DFT results

MnSi (F4̄3m) by optB88-vdW -> mean density of states in a window of roughly ±0.2 eV centred on EF 0.633 states/eV per atom, average vF 4.534 10⁵ m/s, degree of spin polarisation around EF -17.32 %, largest atomic spin magnetic moment 2.516 μ_B [experiment: MnSi (cubic B20, P213): ordered moment 0.4 μB (for Mn, helimagnetic ordered state)]
ScTaO4 (Cmc21) by DFT (PBEsol) (remark: doubtful) -> electron band mass 2.04 m0